DFT results

InLi2Na3O4 [C2] by MACE-MPA-0 (machine-learned potential) (remark: doubtful: the cell and its end members may not have kept one structure) => energy of mixing from Li5InO4 and Na5InO4 in the C2/m structure 60.39 meV/atom